Calculated properties

- B2 FeCo, -3% biaxial strain in the (111) plane, other dimensions held: HSE (remark: without LO-TO splitting) top optical phonon 316 cm-1
- Hf2CuAs3 (space group P-4m2): N12 volume 17.0 Å³/atom